Calculated properties

r2SCAN+rVV10 on rev-vdW-DF2 geometries gives an ordered monolayer of the carboxylic acid C7H6O2 (R-COOH → RCOO* + ½ H2, R = phenyl) on pristine Co(0001) (surface density 3.17 molecules per nm², 1 in each cell) (remark: not checked against measurements) a reaction energy per molecule (from the uncoated surface and the gas, negative if favourable) of -1.32 eV and a work function of the uncoated surface of 5.10 eV.
r2SCAN-D4/SMD//B3LYP-D4 with 12 explicit outer waters predicts that the reaction [NbF6(H2O)]⁻ + F⁻ ⇌ [NbF7]²⁻ + H2O in aqueous solution (remark: the same calculation in ωB97M-V/SMD missed its lab check; the method's mean absolute error on like measurements is 1.9 log units) has a log10 of the binding constant at 25 °C of 1.9.
r2SCAN+rVV10 predicts that a single layer of SnS-type SnSe (subjected to -1% biaxial strain, after structural optimization of a polar input geometry) (remark: not checked against measurements) has a 2D stress along the armchair axis (positive if tensile) of -0.41 N/m and a 2D stress along the zigzag axis (positive if tensile) of -0.64 N/m.
r2SCAN with HSE06 band edges gives Ru on Al's site in rhombohedral LaAlO3 (R-3c) a zero phonon line (hole capture at charge 0) of 2.75 eV, a relaxation energy (hole capture at charge 0) of 0.83 eV, a mean phonon energy (hole capture at charge 0) of 79 meV, a lower bound on the Huang Rhys factor (hole capture at charge 0) of 10.4, a classical barrier to nonradiative capture (hole capture at charge 0) of 1.12 eV and an emission width at 300 K (hole capture at charge 0) of 0.63 eV.